Calculated properties

At the rev-vdW-DF2 with HSE06 band edges level, a C<sub>La</sub> center in cubic La<sub>2</sub>O<sub>3</sub> (#206) (Wyckoff position 24d, 6 O neighbors, mean distance 2.45 Å, chemical potentials referenced to the elemental phases (Δμ<sub>i</sub> = 0)) (remark: a lower state may be missing; not checked against measurements) shows a formation energy with Fermi level in mid gap of 7.38 eV and a most stable charge with Fermi level in mid gap of 1 e.
According to r²SCAN with HSE06 band edges, Se on Sb's site in Al8SbAs7 (F-43m) (an ordered alloy, with the pure elements as reservoirs) (remark: not checked against measurements) has a formation energy with Fermi level in mid gap of -1.49 eV and a most stable charge with Fermi level in mid gap of 1 e.
At the r²SCAN+rVV10 with HSE06 band edges level, interstitial Pt in rhombohedral Bi2Te3 (R-3m) (with the pure elements as reservoirs) (remark: a lower state may be missing; not checked against measurements) shows a formation energy with Fermi level in mid gap of 0.78 eV and a most stable charge with Fermi level in mid gap of 0.00 e.
At the DFT-HSE06 level, a Ba<sub>Zr</sub> center in zircon (ZrSiO<sub>4</sub>) (Δμ<sub>i</sub> = 0 for all elements, relative to the elemental phases) (remark: a hybrid suits this metal reservoir poorly; not checked against measurements) shows a formation energy with Fermi level in mid gap of 6.54 eV, a most stable charge with Fermi level in mid gap of -2 e, a formation energy with Fermi level at valence band top (charge 0) of 10.97 eV, a formation energy with Fermi level at valence band top (charge -1) of 11.81 eV and a formation energy with Fermi level at valence band top (charge -2) of 13.00 eV.
According to r²SCAN+rVV10 with HSE06 band edges, a Mg<sub>i</sub> center in stibnite Sb<sub>2</sub>S<sub>3</sub> (Δμ<sub>i</sub> = 0 for all elements, relative to the elemental phases) (remark: a lower state may be missing; not checked against measurements) has a formation energy with Fermi level in mid gap of -1.78 eV and a most stable charge with Fermi level in mid gap of 2 e.
According to r²SCAN with HSE06 band edges, Co on Al's site in luzonite Ga3AlAs4 (P-43m) (an ordered alloy, with the pure elements as reservoirs) (remark: not checked against measurements) has a formation energy with Fermi level in mid gap of 1.69 eV and a most stable charge with Fermi level in mid gap of -1 e.
At the DFT-HSE06 level, Hf on Al's site in GaAl3P4 (P-43m) (an ordered alloy, with the pure elements as reservoirs) (remark: a hybrid suits this metal reservoir poorly; not checked against measurements) shows a formation energy with Fermi level in mid gap of 0.80 eV, a most stable charge with Fermi level in mid gap of 1 e, a formation energy with Fermi level at valence band top (charge +1) of -0.36 eV and a formation energy with Fermi level at valence band top (charge 0) of 1.49 eV.
At the rev-vdW-DF2 with HSE06 band edges level, a Te<sub>S</sub> center in zincblende ZnS (Δμ<sub>i</sub> = 0 for all elements, relative to the elemental phases) (remark: not checked against measurements) shows a formation energy with Fermi level in mid gap of 1.44 eV and a most stable charge with Fermi level in mid gap of 0.00 e.
At the rev-vdW-DF2 with HSE06 band edges level, an Ar<sub>i</sub> center in ordered Hf<sub>0.5</sub>Zr<sub>0.5</sub>O<sub>2</sub> (#65) (Δμ<sub>i</sub> = 0 for all elements, relative to the elemental phases) (remark: a lower state may be missing; not checked against measurements) shows a formation energy with Fermi level in mid gap of 5.77 eV and a most stable charge with Fermi level in mid gap of 0.00 e.
According to DFT-HSE06, a W<sub>i</sub> center in ordered Ga<sub>0.75</sub>Al<sub>0.25</sub>P (#215) (chemically ordered alloy, elemental reservoirs (Δμ<sub>i</sub> = 0 for all species)) (remark: a lower state may be missing; a hybrid suits this metal reservoir poorly; not checked against measurements) has a formation energy with Fermi level in mid gap of 4.72 eV, a most stable charge with Fermi level in mid gap of 1 e, a formation energy with Fermi level at valence band top (charge +3) of 2.93 eV, a formation energy with Fermi level at valence band top (charge +2) of 2.98 eV, a formation energy with Fermi level at valence band top (charge +1) of 3.57 eV and a formation energy with Fermi level at valence band top (charge 0) of 4.74 eV.
At the rev-vdW-DF2 with HSE06 band edges level, a Pb<sub>Ba</sub> center in rhombohedral BaTiO<sub>3</sub> (Δμ<sub>i</sub> = 0 for all elements, relative to the elemental phases) (remark: not checked against measurements) shows a formation energy with Fermi level in mid gap of 4.34 eV and a most stable charge with Fermi level in mid gap of 0.00 e.
At the r²SCAN with HSE06 band edges level, Sr on In's site in InAl3P4 (P-43m) (an ordered alloy, with the pure elements as reservoirs) (remark: not checked against measurements) shows a formation energy with Fermi level in mid gap of 0.93 eV and a most stable charge with Fermi level in mid gap of -1 e.